Within PBEsol, HfWCN (space group R3m, No. 160) (at 15 gigapascals) is found to have a density of states within about 0.2 eV of the Fermi level of 0.295 states/eV per atom and a mean Fermi velocity of 6.805 10⁵ m/s.